DFT results

Crystal, Space group, Case, Functional, Result
TaW2S4Se2, P3m1, +1.5% biaxial strain in the (0001) plane, HSE06+D3(BJ), density of electronic states g(E) within roughly 0.2 eV on either side of the Fermi level 0.173 states/eV per atom
V6SnPb, Pm-3, -, LDA, density of electronic states g(E) within roughly 0.2 eV on either side of the Fermi level 1.599 states/eV per atom
Cd2SeTe, P4/nmm, -, LDA, density of electronic states g(E) within roughly 0.2 eV on either side of the Fermi level 0.362 states/eV per atom
Ta2TiMo5, I4/mmm, -, r2SCAN, density of electronic states g(E) within roughly 0.2 eV on either side of the Fermi level 0.687 states/eV per atom; Voigt–Reuss–Hill shear modulus 76.22 GPa; Hill-averaged Young's modulus 206.3 GPa; C11 325.4 GPa; C12 213.7 GPa; C13 161.2 GPa